DFT results

hybrid DFT (HSE06) run on Cd2Hg2Mg5ZnSe10 (Pm) (remark: doubtful: it includes the strain energy of another functional's geometry) finished: alloy formation enthalpy from the R3m parent compounds CdHgZn3Se5 and CdHgMg3Se5 = 2.483 meV atom⁻¹